Task: estimate the SCAN result for OsRu3GeSn3 (P1) (remark: doubtful: it includes the strain energy of another functional's geometry).
Answer: ΔH_mix relative to Ru4GeSn3 (R3) and Os4GeSn3 (R3) -6.519 meV/atom

Q: What does PBEsol give for triclinic Os2Ru2GeSn3 (P1)?
A: The ΔH_mix relative to Ru4GeSn3 (R3) and Os4GeSn3 (R3) is -7.516 meV/atom.

Q: What does PBE give for RuOs3GeSn3 (P1)?
A: The ΔH_mix relative to Ru4GeSn3 (R3) and Os4GeSn3 (R3) is -5.180 meV/atom.